First-principles data

r2SCAN+SOC run on tetragonal BaZnSnSi2 (barium zinc tin silicide) in I-4m2 finished: average DOS within approximately ±0.2 eV of the Fermi level = 0.356 states/eV per atom
BLYP run on monoclinic CoAgTe4 (cobalt silver telluride) in P2/m, at 1 GPa finished: average DOS within approximately ±0.2 eV of the Fermi level = 0.476 states/eV per atom
MS-B86bl run on hexagonal YO (yttrium oxide) in P63/mmc finished: average DOS within approximately ±0.2 eV of the Fermi level = 0.316 states/eV per atom
LDA (VWN) run on monoclinic TiNbSe4 (titanium niobium selenide) in P2/m, +2% biaxial strain in the (001) plane finished: average DOS within approximately ±0.2 eV of the Fermi level = 0.577 states/eV per atom
LDA+U run on tetragonal MoO2 (molybdenum oxide) in P42/mnm, on the lattice of VO2 finished: average DOS within approximately ±0.2 eV of the Fermi level = 0.550 states/eV per atom
LDA (VWN) run on tetragonal RbF2 (rubidium fluoride) in I4/mmm, +3% uniaxial strain along [100] finished: average DOS within approximately ±0.2 eV of the Fermi level = 1.348 states/eV per atom, average Fermi velocity = 1.311 10⁵ m/s
DFT (r2SCAN) run on hexagonal Mo3Rh intermetallic in P63/mmc finished: average DOS within approximately ±0.2 eV of the Fermi level = 1.124 states/eV per atom
DFT (r2SCAN) run on Hf3SiC in Pm-3m finished: average DOS within approximately ±0.2 eV of the Fermi level = 0.714 states/eV per atom
hybrid DFT (HSE06) run on orthorhombic HfTa2W3 intermetallic in Amm2 finished: average DOS within approximately ±0.2 eV of the Fermi level = 0.713 states/eV per atom
MS2 run on beta-WP2, +2% biaxial strain in the (100) plane finished: average DOS within approximately ±0.2 eV of the Fermi level = 0.171 states/eV per atom
TASK run on tetragonal TaCo2B2 (tantalum cobalt boride) in I4/mmm, -2.25% biaxial strain in the (110) plane, other dimensions held finished: average DOS within approximately ±0.2 eV of the Fermi level = 0.435 states/eV per atom
DFT (r2SCAN) run on trigonal VSiGe in P3212 finished: average DOS within approximately ±0.2 eV of the Fermi level = 0.535 states/eV per atom